DFT results

## InGaSe2 in P-3m1, zinc atom occupying a gallium lattice site, 1-in-8 doping, with -1.2% equibiaxial strain parallel to (0001)
MACE-MPA-0+D3(BJ) (machine-learned potential) results
substitution energy: 0.59 eV

## LiYNCl in R3m
MACE-MPA-0 (machine-learned potential) results
volume: 16.6 Å³/atom